[HSE06 on r2SCAN+rVV10 geometries] antipolar Pbca polymorph of Hf0.5Zr0.5O2 co-substituted with aluminum (6.25% of metal sites) and gadolinium (6.25% of metal sites) and compensated by oxygen vacancies (3.12% of oxygen sites), zero pressure, one Hf14Zr14Al2Gd2O62 SQS (remark: not checked against measurements; 4f levels left out): energy of the highest filled state with respect to the polar Pca2_1 phase's, with the anions as the alignment reference = -0.01 eV, ΔE_C relative to the polar Pca21 phase (aligned at the anions) = 0.32 eV
[HSE06 on r2SCAN+rVV10 geometries] antipolar o-HfO2 (Pbca) with 6.25% Na cation substitution compensated by 4.69% vacancies on the O sublattice, zero pressure, one Hf30Na2O61 SQS (remark: not checked against measurements): energy of the highest filled state with respect to the polar Pca2_1 phase's, with the anions as the alignment reference = -0.12 eV, ΔE_C relative to the polar Pca21 phase (aligned at the anions) = -0.05 eV